Crystal, Case, Method, Remark, Result
amorphous HfO2 with 6.7 OH per nm², "reaction Hf(NMe2)4 → HfC8H24N4(H)* (in which the surface's O-H bond parts, with what it took from the surface in brackets; Hf(NMe2)4 = tetrakis(dimethylamido)hafnium) at a full inhibitor layer of p-toluidine (bound by toluidine + OH* → C7H8N* + H2O; 4.2 per nm²), 1.19 nm² cell", optB88-vdW//r2SCAN+rVV10, "not checked against measurements; a product has no bond to the surface, and might desorb; one patch of a glass that a learned potential made; other bonds change too", ΔE_rxn (separated reactants → adsorbed products) 0.20 eV
clean TiN(100), "reaction Mo(CO)6 → Mo(CO)5* + CO* at a full inhibitor layer of acetylacetone (enol) (bound by Hacac → C5H7O2* + ½ H2; 3.4 per nm²), less one molecule per cell,, supercell area of 1.78 nm²", r2SCAN+rVV10, -, transition-state Mo–C distance (reacting atoms) 2.39 angstrom; transition-state Mo–Ti distance (reacting atoms) 3.36 angstrom; transition-state C–Ti distance (reacting atoms) 2.20 angstrom
amorphous SiO2 with 4.1 OH per nm², "reaction O-H* + Ru(EtCp)2 → O-Ru(EtCp)* + EtCpH (Ru(EtCp)2 = bis(ethylcyclopentadienyl)ruthenium) at a full inhibitor layer of 2,2,6,6-tetramethyl-3,5-heptanedione (enol) (bound by Hthd + OH* → C11H19O2* + H2O; 1.4 per nm²), less one molecule per cell,, 1.45 nm² cell, gas at 10 Pa", transition-state theory on r2SCAN+rVV10, not checked against measurements; one patch of a glass that a learned potential made; the slab has a lower form; with estimated vibrations, log10 k_des (k_des in s⁻¹) for the gaseous product at 250 °C -1.6
clean W(110) surface, "tetrakis(dimethylamido)hafnium adsorbed on a full inhibitor layer of (dimethylamino)dimethyl(octyl)silane (bound by SiMe2(nOct)(NMe2) → SiC11H26N* + CH3*; 1.3 per nm²), supercell area of 1.48 nm²", r2SCAN+rVV10, not checked against measurements, "energy of molecular adsorption, with negative values meaning bound -0.75 eV"
clean Ru(0001) surface, "reaction MoO2Cl2 → MoOCl2* + O* at a full inhibitor layer of butanal (bound by butanal → C4H7O* + ½ H2; 3.8 per nm²), supercell area of 1.57 nm²", optB88-vdW//r2SCAN+rVV10, "not checked against measurements; a higher saddle may lie on the way; an unconfirmed saddle; the inhibitors move aside, over an unknown barrier", "transition-state energy relative to the separated reactants -1.22 eV; reaction barrier from the adsorbed state 0.27 eV; ETS(inhibited) − ETS(uninhibited), each at its best site 1.25 eV"
bare Cu(111), "reaction [C4H9S]* + Co(CO)3(NO) → [C4H9S]Co(CO)2(NO)* + CO at a full inhibitor layer of butanethiol (bound by BuSH → C4H9S* + ½ H2; 6.1 per nm²), less one molecule per cell,, 1.48 nm² cell", r2SCAN+rVV10, not checked against measurements; the top may be a constrained point on the way into the layer, transition-state energy relative to the separated reactants 0.57 eV; reaction barrier from the adsorbed state 1.06 eV